Task: estimate the r2SCAN+rVV10 result for a substrate-free ZrO2 film 6 cation layers thick, cut parallel to the (010) plane of the antipolar Pbca crystal (Miller indices referred to a 10.1 × 5.3 × 5.1 Å cell, under +3% biaxial strain, clean surfaces) (remark: not checked against measurements; it may have no barrier to the lower form; only metastable).
Answer: surface formation energy (mean of both faces, relative to the equally strained crystal) 1.66 J m-2, relative energy (unstrained monoclinic P21/c bulk taken as zero) 565.0 meV per cation, excess energy over the most stable geometry identified for the same slab 51 meV per cation and size of the vacuum-level shift from one face to the other 0.00 eV

Task: estimate the PBEsol on r2SCAN+rVV10 geometries result for a vacuum-separated Hf0.5Zr0.5O2 (100) slab containing 6 cation planes and constructed from the non-centrosymmetric orthorhombic structure (space group Pca2_1) ([001] polar axis, layer-by-layer Hf/Zr ordering, biaxial strain ε = -1.5%, adsorbate-free) (remark: not checked against measurements).
Answer: surface formation energy (mean of both faces, relative to the equally strained crystal) 1.56 J m-2, relative energy (unstrained monoclinic P21/c bulk taken as zero) 474.4 meV per cation, energy of the corresponding bulk at the same strain with respect to unstrained monoclinic (P21/c) bulk 71.8 meV per cation and vacuum level step across the film (positive-polarization side minus negative-polarization side) -0.18 eV

Q: What does r2SCAN+rVV10//rev-vdW-DF2 give for the (111) surface of ZrSi2 [Cmcm] (outer planes as cut: Zr/Si/Si2/Si at depths of 0.0/0.1/0.9/1.7 Å, axes: 3.7 × 14.8 × 3.7 Å) (remark: not checked against measurements)?
A: The surface formation energy is 1.95 J m-2.

Task: estimate the PBEsol on r2SCAN+rVV10 geometries result for a freestanding (111)-oriented cubic fluorite CeO2 (Fm-3m) film 5 cation layers thick (H2O coverage of 3 per 51 Å² on each side) (remark: the same calculation in r2SCAN+rVV10 missed its lab check).
Answer: surface formation energy (mean of both faces, relative to the crystal and free H2O at 0 K) 0.18 J m-2 and energy of adsorption on the initially bare film, per H2O (negative when energetically favoured) -0.683 eV

Q: What does rev-vdW-DF2 give for Rh2Si(110) [Pnma] (outer planes as cut: Rh/Rh/Si/Si at depths of 0.0/0.4/0.6/0.8 Å, axes: 5.5 × 3.9 × 7.4 Å) (remark: not checked against measurements)?
A: The surface formation energy is 2.38 J m-2.

Task: estimate the PBEsol on r2SCAN+rVV10 geometries result for an unsupported (010) nanosheet comprising 6 cationic layers of m-HfO2 (P21/c) (NH3 coverage of 2 per 26 Å² on each side) (remark: not checked against measurements).
Answer: surface formation energy (mean of both faces, relative to the crystal and free NH3 at 0 K) 0.61 J m-2, energy above the monoclinic bulk (space group P21/c), with NH3 referenced to the free molecule at 0 K 166.5 meV per cation and energy of adsorption on the initially bare film, per NH3 (negative when energetically favoured) -0.716 eV

Q: What does one-shot HSE06 on r2SCAN+rVV10 orbitals and geometries give for a freestanding (001)-oriented rutile SnO2 (P42/mnm) film 5 cation layers thick (nothing adsorbed on either face) (remark: not checked against measurements)?
A: The surface formation energy (mean of both faces) is 2.13 J m-2 and the excess energy over the rutile-type (P42/mnm) bulk crystal is 1198.3 meV per cation.

Task: estimate the DFT-PBEsol result for the (553) surface of Cu [Fm-3m] (unreconstructed, vicinal to (111)) (remark: not checked against measurements).
Answer: surface formation energy 1.77 J m-2
As measured, Cu (Fm-3m) has a mean surface energy of 1.65 J/m² (solid-vapour).

Q: What does one-shot HSE06 on r2SCAN+rVV10 orbitals and geometries give for a free-standing (112)-oriented anatase TiO2 film (I41/amd, 6 cation layers thick) (HF coverage of 3 per 29 Å² on each side) (remark: not checked against measurements)?
A: The surface formation energy (mean of both faces, relative to the crystal and free HF at 0 K) is -0.93 J m-2 and the energy of adsorption on the initially bare film, per HF (negative when energetically favoured) is -1.086 eV.

Q: What does RPBE on rescaled PBEsol geometries give for the (132) surface of Rh (rhodium) [Fm-3m] (unreconstructed (111) vicinal) (remark: not checked against measurements)?
A: The surface formation energy is 2.19 J m-2.

Task: estimate the RPBE//rev-vdW-DF2 result for CuAl(110) [C2/m] (outer planes as cut: Al/Cu/Cu/Cu at depths of 0.0/0.2/0.6/1.0 Å, axes: 12.1 × 4.1 × 6.9 Å) (remark: not checked against measurements).
Answer: surface formation energy (at mid-range chemical potentials) 1.25 J m-2

Task: estimate the optB88-vdW//rev-vdW-DF2 result for the (111) surface of PtAl2 (platinum dialuminide) [Fm-3m] (outer planes as cut: Al/Al/Pt/Al at depths of 0.0/1.7/2.6/3.4 Å) (remark: not checked against measurements).
Answer: surface formation energy (at mid-range chemical potentials) 2.00 J m-2

Task: estimate the RPBE//rev-vdW-DF2 result for the (11-21) surface of TaSi2 (tantalum disilicide) [P6422] (outer planes as cut: Si/TaSi/Si/TaSi at depths of 0.0/0.1/1.5/1.6 Å) (remark: not checked against measurements).
Answer: surface formation energy 2.32 J m-2

Q: What does LDA on r2SCAN+rVV10 geometries give for a freestanding (101)-oriented rutile GeO2 (P42/mnm) film 6 cation layers thick (biaxially strained by +2%, no adsorbates) (remark: not checked against measurements)?
A: The surface formation energy (mean of both faces, relative to the equally strained crystal) is 1.70 J m-2, the energy relative to the bulk rutile (P42/mnm) phase without strain is 468.0 meV per cation, the energy of the equally strained crystal that it was cut from relative to the bulk rutile (P42/mnm) phase without strain is 40.8 meV per cation and the size of the vacuum-level shift from one face to the other is 0.00 eV.

Task: estimate the r2SCAN+rVV10 on rescaled PBEsol geometries result for the (375) surface of CoSi2 (fluorite structure, unreconstructed, terrace ending in a whole Si-Co-Si layer, vicinal to (111), lowest-energy edge termination in PBEsol at midway chemical potentials, whose least coordinated atom is Si with 5 neighbours, with 1 more Si atom per period than the crystal and its terraces would have) (remark: not checked against measurements).
Answer: surface formation energy (chemical potentials midway between the pure elements' limits) 2.20 J m-2

Task: estimate the PBEsol on r2SCAN+rVV10 geometries result for a free-standing (10-10) film of 12 cation layers cut from α (corundum, R-3c) Al2O3 (indexed on a 4.8 × 4.8 × 13.0 Å cell, with 3 HCl taken up on each face per 62 Å² cell) (remark: not checked against measurements).
Answer: surface formation energy (mean of both faces, relative to the crystal and free HCl at 0 K) 0.79 J m-2, energy above the bulk α polymorph (corundum, R-3c) plus free HCl at 0 K 125.7 meV per cation and energy of adsorption on the initially bare film, per HCl (negative when energetically favoured) -1.935 eV